Computed values

- amorphous mixed oxide of indium, gallium and zinc in the atomic proportions 1:3:6, O atom (of a hydroxyl; neighbours Zn at 1.98 Å (which has 4 O), Zn at 2.05 Å (4 O), Zn at 2.08 Å (4 O); H at 0.997 Å; 1.0 Å from the defect) at interstitial H (charge +1; as a hydroxyl; nearest metals Zn at 2.4 Å, Zn at 2.4 Å, Zn at 2.5 Å, Ga at 2.6 Å and Zn at 2.6 Å): r2SCAN with a full core hole (remark: such values missed their lab check; a learned potential made the glass) E$_{onset}$(with defect) − E$_{onset}$(without defect) for the same atom's O K-edge absorption 1.74 eV, O K-edge absorption centroid shift relative to the same atom without the defect 1.34 eV
- underdense amorphous InGaZnO$_{4}$ of density 5.53 g/cm³, O atom (neighbours Ga at 1.85 Å (which has 4 O), Ga at 1.87 Å (4 O), In at 2.21 Å (5 O); 2.94 Å from the defect) at an O vacancy (charge 0; the missing O was bonded to 2 In and 1 Ga; nearest metals Ga at 1.8 Å, In at 1.8 Å, In at 2.7 Å, Ga at 2.9 Å and Zn at 3.3 Å): LAK with a full core hole on r2SCAN geometries (remark: such values missed their lab check; a learned potential made the glass) E$_{onset}$(with defect) − E$_{onset}$(without defect) for the same atom's O K-edge absorption -0.17 eV, O K-edge absorption centroid shift relative to the same atom without the defect 0.13 eV